First-principles data

[HSE06] ZrAl2 in P6/mmm, no. 191 (remark: doubtful): average v_F = 7.697 10⁵ m/s
[r2SCAN] NiAs-type ScTe, ε_biax = -2% in the (11-20) plane (remark: doubtful): average v_F = 2.945 10⁵ m/s
[vdW-DF3-opt2] HfSi in P63/mmc, no. 194 (remark: doubtful): average v_F = 4.822 10⁵ m/s
[HSE06] LaHf2Ni in P4/mmm, no. 123 (remark: doubtful): average v_F = 3.419 10⁵ m/s
[LDA] ZrGa2 in P6/mmm, +4.5% shear strain between [0001] and [11-20] (remark: doubtful): average v_F = 4.680 10⁵ m/s
[r2SCAN] hcp Pd in P63/mmc, no. 194 (remark: doubtful): average v_F = 2.363 10⁵ m/s
[PBEsol] CuAg2Pd in I4/mmm, no. 139 (remark: doubtful): average v_F = 9.803 10⁵ m/s
[WC] CeAu2Al in Fm-3m, no. 225 (remark: doubtful): average v_F = 2.741 10⁵ m/s
[r2SCAN] Ti3Au in I4/mmm, on the lattice of Ti3Cu (remark: doubtful): average v_F = 2.037 10⁵ m/s
[r2SCAN] Cu3Au-type VPt3, [111] axis strained uniaxially by -2% (remark: doubtful): average v_F = 2.934 10⁵ m/s
[PBEsol] CsCl-type FeSi, ε_biax = +2% in the (001) plane (remark: doubtful): average v_F = 1.700 10⁵ m/s
[MS-B86bl] TiPd in P4/nmm, no. 129 (remark: doubtful): average v_F = 2.287 10⁵ m/s
[WC] ScLaYAg in P4mm, no. 99 (remark: doubtful): average v_F = 2.604 10⁵ m/s
[SCAN+rVV10] Ag2SiSn in P4/mmm, no. 123 (remark: doubtful): average v_F = 11.52 10⁵ m/s
[r2SCAN] MgPtPd2 in P4/mmm (remark: doubtful): average v_F = 3.645 10⁵ m/s
[rMS-RPBEl] AuPbAs in P3m1, on the lattice of AuSbAs (remark: doubtful): average v_F = 9.982 10⁵ m/s
[HSE12s] AgCu in Pm-3m, no. 221, in the unit cell of PdCu (remark: doubtful): average v_F = 15.49 10⁵ m/s
[PBEsol] LuSi in Cmcm, no. 63, in the unit cell of HfSi (remark: doubtful): average v_F = 4.100 10⁵ m/s
[r2SCAN] Ni2CuGa in P4/mmm, no. 123, strained +4.5% in shear between [110] and [001] (remark: doubtful): average v_F = 3.957 10⁵ m/s
[LDA] CaRuAs in P-6m2, no. 187 (remark: doubtful): average v_F = 3.373 10⁵ m/s
[HSE12+SOC] PtZn2 in I4/mmm, on the lattice of PtAu2 (remark: doubtful): average v_F = 9.734 10⁵ m/s
[PBEsol] ScZrRuCu in P4mm, no. 99 (remark: doubtful): average v_F = 3.706 10⁵ m/s
[rSCAN] RuPt3 in Pmmm, no. 47, in the unit cell of RuIr3 (remark: doubtful): average v_F = 3.722 10⁵ m/s
[LDA] NiAuBi2 in P-3m1, no. 164 (remark: doubtful): average v_F = 6.463 10⁵ m/s